Computed values

| Crystal | Symmetry | Case | Method | Remark | Electron work function [eV] |
|---|---|---|---|---|---|
| ScInAl | P-6m2 | (11-20) surface, 9.3 Å film | r2SCAN+D3(BJ) | - | 4.1 |
| Ca2LaAg2Ge2 (11-20) surface | R-3m, #166 | film thickness 6.8 Å | r²SCAN | - | 3.3 |
| MnAu2Zn | - | (110)-cut slab, thickness of about 9 Å, with substitution of the outermost Au by Ag | r²SCAN | - | 4.4 |
| TaPt (110) surface | P4/nmm, #129 | film thickness 11.8 Å | r²SCAN | - | 4.8 |
| Au4Zn | R-3m | (0001) surface, 11.4 Å film | r²SCAN | doubtful | 5.1 |
| InGaS2 | C2/c | (100) surface, 11.7 Å film | PBEsol | - | 5.1 |
| Y3Ag2Si4 | C2/m | (010) surface, 8.4 Å film | r²SCAN | - | 3.6 |
| Ti4Ru5Ge (110) surface | P4/mmm, #123 | film thickness 8.6 Å | PBEsol | - | 4.6 |